Simulation summary

AlH₆NaSr in F-43m, cubic (+1.5% shear strain between [001] and [110]) was studied in r2SCAN+D4, where its computed band gap equals 3.19 eV.

Ba₃MgO in Pm-3m, cubic was studied in HISS, where its computed band gap equals 0.00 eV.

Within HSEsol, Bi₄Ga₄InP in R3m, rhombohedral is found to have a computed band gap of 0.00 eV.

Cl₄CsInK₂ in P2/m, monoclinic was studied in HSE, where its computed band gap equals 4.35 eV.

calcio-olivine (Ca₂O₄Si) was studied in B1WC, where its computed band gap equals 5.76 eV.

AsBi₂PSe₈ in P1, triclinic was studied in PBE0, where its computed band gap equals 1.54 eV.

Experiment gives Ga0.5In0.5As (alloy, F-43m) a band gap of 0.72 eV (polycrystal, 300 K, direct, n = 5e16 to 2.5e18 cm-3, photoconductivity). CuAu-I ordered As₂GaIn (+1% uniaxial strain along [001]) was studied in HSE, where its computed band gap equals 0.62 eV.

Within GW (G0W0 from r2SCAN), 1:2 ordered perovskite Ba₃MgO₉Ta₂ is found to have a computed band gap of 5.16 eV.

Within r²SCAN, Eu₃MgSe₂Te₂ in R3m, rhombohedral is found to have a computed band gap of 0.00 eV.

Within GGA-PBEsol, BaSrZn2 in P4/mmm is found to have a computed band gap of 0.00 eV.

Within HISS, Cd2Hg3Te5 in R3m (-3% biaxial strain in the (0001) plane, other dimensions held) is found to have a computed band gap of 0.89 eV.

Se₄SnZn₃ in R3m, rhombohedral was studied in LDA+U+SOC, where its computed band gap equals 0.46 eV.

Experiment gives unstrained Nb (Im-3m) a band gap of 0 eV (a metal, no gap). Nb in Fddd, orthorhombic (-0.75% biaxial strain in the (010) plane) was studied in r²SCAN, where its computed band gap equals 0.00 eV.

Within BEEF-vdW, CaPbSr₂Te₄ in P2/m, monoclinic (+1% uniaxial strain along [001]) is found to have a computed band gap of 2.14 eV.

Sn4S3O3 in Cm was studied in rVV10, where its computed band gap equals 0.53 eV.

Within LDA, In2BN2P in Imm2 is found to have a computed band gap of 0.00 eV.

Al2B3As3Sb2 in Imm2 (at 8 GPa) was studied in HSE, where its computed band gap equals 0.00 eV.

Within MS1, Al₄P₃Sb in P2₁, monoclinic (on the lattice of Al4SbAs3) is found to have a computed band gap of 0.89 eV.

CdS₃Zn₂ in Cc, monoclinic was studied in evGW0@PBEsol, where its computed band gap equals 2.81 eV.

Within HSE, InGaSb2P4 in Amm2 is found to have a computed band gap of 0.00 eV.

Within LDA, Mo₃Nb₂PtTa₂ in Pmmm, orthorhombic is found to have a computed band gap of 0.00 eV.

LiRhSnZr in F-43m, cubic (-0.75% biaxial strain in the (001) plane) was studied in WC, where its computed band gap equals 1.31 eV.

Within LDA, RbScTe₂ in P6₃/mmc, hexagonal (on the lattice of RbYTe2) is found to have a computed band gap of 0.93 eV.

Within r²SCAN, AcAg₂BS₄ in I222, orthorhombic is found to have a computed band gap of 0.99 eV.

Within HSE, Cu7Al in P-6m2 (on the lattice of Zn7Al) is found to have a computed band gap of 0.00 eV.

As measured, unstrained CuSbS2 (Pnma) has a band gap of 1.5 eV (approximate). chalcostibite CuSbS2 in Pnma (-2.4% biaxial strain in the (100) plane) was studied in N12-SX, where its computed band gap equals 1.45 eV.

BBiCa₃O₃ in P6₃/mmc, hexagonal (on the lattice of Ca3BSbO3) was studied in RS-DDH, where its computed band gap equals 3.01 eV.

Cs₃Li₃Sb₂ in R-3m, rhombohedral was studied in DD-r2SCANH, where its computed band gap equals 2.28 eV.

GeIn₄S₂SiTe₄ in Amm2, orthorhombic (at 1.5 GPa) was studied in LDA, where its computed band gap equals 0.00 eV.

Within HSE06+D3, H₄NNaS₄W in I-4, tetragonal is found to have a computed band gap of 2.74 eV.

InIr₂Ta in I4/mmm, tetragonal was studied in HSE, where its computed band gap equals 0.00 eV.

AlMg₃Ti₄ in P4/mmm, tetragonal (on the lattice of Mg3Sc4Al) was studied in HISS, where its computed band gap equals 0.00 eV.